Formula  Symmetry  Case  Theory  Remark  Result
HfPd₂In  No. 123  +0.8% equibiaxial strain in (001)  PBEsol  without LO-TO splitting  ω_max(Γ) 167 cm⁻¹
SnSe₂ (tin diselenide)  No. 166  -  r²SCAN+D3(BJ)  doubtful  unit cell dimension c 18.99 Å